DFT results

| Compound | Functional | Remark | Result |
|---|---|---|---|
| P-3m1 BaMg2Bi2(10-11) on P42/mmc PtS(110) | r2SCAN+rVV10 | - | work of separation per unit area 1.48 J/m^2; shortest nearest-neighbor distance across the interface 2.43 Å; interface dipole -1.73 eV |
| interface between titanium nitride (001) and Si-terminated pentatungsten trisilicide (110) | r2SCAN+rVV10 | - | interface separation energy 1.42 J/m^2; work of adhesion (lesser of the work of separation and twice the metal surface energy) 1.42 J/m^2; Young contact angle θ_Y 102 degrees; equilibrium interface separation d_eq 2.10 Å |
| R3̄m PdCoO₂(011̄5) with an I4/m Nb₄N₅(100) overlayer | r2SCAN+rVV10 | - | work of separation per unit area 2.93 J/m^2; shortest nearest-neighbor distance across the interface 2.06 Å; contact potential difference Φ(Nb₄N₅) − Φ(PdCoO₂) -1.02 eV |
| Pm-3m MgPd(110) on Pnma P2O5(100) | r2SCAN+rVV10 | this method failed a lab check: work of separation | work of separation per unit area 0.22 J/m^2 |